Relaxed structures from a DFT study of a free-standing 0.67 nm thick (100) film of NbP (I41md); 4 atomic layers, with 2.6 Cl atoms/nm² adsorbed in an ordered layer on the top face

They can include metastable forms, forms that only their symmetry keeps from distorting, and reference structures, such as a clean host or a free molecule. Many lattices were held, and may come from another functional.

A film (1 Cl, 8 Nb and 8 P atoms), relaxed in PBEsol:
17
Lattice="3.3501 0 0 0 11.4742 0 0 0 20" pbc="T T F"
P 3.347 1.831 7.401
P 1.671 10.256 7.559
Nb 1.67 6.012 7.793
Nb 3.347 8.462 7.822
Nb 1.671 2.902 8.948
Nb 3.347 11.457 8.998
P 3.346 4.872 9.189
P 1.671 7.696 9.494
P 3.346 1.985 10.577
P 1.671 10.693 10.813
Nb 1.671 5.644 10.973
Nb 3.346 8.741 11.017
Nb 1.671 2.747 12.246
Nb 3.346 0.275 12.263
P 3.346 4.552 12.493
P 1.67 7.611 12.493
Cl 1.669 7.591 14.536

A film (1 Cl, 8 Nb and 8 P atoms), relaxed in PBEsol:
17
Lattice="3.3501 0 0 0 11.4742 0 0 0 20" pbc="T T F"
P 3.345 1.844 7.416
P 1.668 10.263 7.532
Nb 1.673 6.008 7.738
Nb 3.343 8.464 7.754
Nb 1.672 2.914 8.972
Nb 3.344 11.454 8.985
P 3.347 4.904 9.167
P 1.668 7.715 9.425
P 3.347 1.954 10.583
P 1.669 10.634 10.799
Nb 1.672 5.709 10.97
Nb 3.344 8.66 11.044
Nb 1.673 2.787 12.217
Nb 3.345 0.206 12.332
P 3.348 4.565 12.454
P 1.669 7.566 12.581
Cl 0.003 0.031 14.613

A film (1 Cl, 8 Nb and 8 P atoms), relaxed in PBEsol:
17
Lattice="3.3501 0 0 0 11.4742 0 0 0 20" pbc="T T F"
P 3.249 1.773 7.332
P 1.572 10.209 7.492
Nb 1.573 5.97 7.716
Nb 3.247 8.416 7.753
Nb 1.573 2.848 8.874
Nb 3.248 11.404 8.935
P 3.248 4.819 9.103
P 1.572 7.649 9.425
P 3.248 1.934 10.506
P 1.573 10.641 10.752
Nb 1.573 5.588 10.889
Nb 3.248 8.684 10.955
Nb 3.248 0.229 12.198
Nb 1.573 2.694 12.176
P 3.248 4.5 12.409
P 1.572 7.541 12.425
Cl 1.565 7.471 14.468

A film (1 Cl, 8 Nb and 8 P atoms), relaxed in PBEsol:
17
Lattice="3.3501 0 0 0 11.4742 0 0 0 20" pbc="T T F"
P 3.346 1.705 7.357
P 1.671 10.134 7.468
Nb 1.671 5.872 7.668
Nb 3.346 8.334 7.691
Nb 1.671 2.781 8.91
Nb 3.346 11.315 8.928
P 3.346 4.771 9.098
P 1.671 7.58 9.356
P 3.346 1.82 10.517
P 1.671 10.492 10.735
Nb 1.671 5.574 10.899
Nb 3.346 8.511 10.983
Nb 1.671 2.651 12.152
Nb 3.346 0.05 12.271
P 3.346 4.425 12.384
P 1.671 7.416 12.517
Cl 3.346 10.853 14.449

A film (1 Cl, 8 Nb and 8 P atoms), relaxed in PBEsol:
17
Lattice="3.3501 0 0 0 11.4742 0 0 0 20" pbc="T T F"
P 3.313 1.693 7.353
P 1.638 10.107 7.47
Nb 1.638 5.844 7.673
Nb 3.313 8.305 7.69
Nb 1.638 2.76 8.908
Nb 3.313 11.301 8.935
P 3.313 4.746 9.111
P 1.638 7.545 9.359
P 3.313 1.825 10.523
P 1.638 10.433 10.712
Nb 1.638 5.555 10.925
Nb 3.313 8.483 10.975
Nb 3.313 0.095 12.192
Nb 1.638 2.572 12.195
P 3.313 4.376 12.355
P 1.638 7.421 12.53
Cl 1.638 0.705 13.999

A film (1 Cl, 8 Nb and 8 P atoms), relaxed in r2SCAN:
17
Lattice="3.3501 0 0 0 11.4742 0 0 0 20" pbc="T T F"
P 3.313 1.711 7.321
P 1.638 10.12 7.402
Nb 1.638 5.852 7.633
Nb 3.313 8.305 7.655
Nb 1.638 2.755 8.899
Nb 3.313 11.315 8.898
P 3.313 4.748 9.09
P 1.638 7.541 9.339
P 3.313 1.816 10.536
P 1.638 10.442 10.721
Nb 1.638 5.561 10.949
Nb 3.313 8.478 10.986
Nb 3.313 0.091 12.22
Nb 1.638 2.558 12.227
P 3.313 4.374 12.397
P 1.638 7.427 12.556
Cl 1.638 0.673 14.076
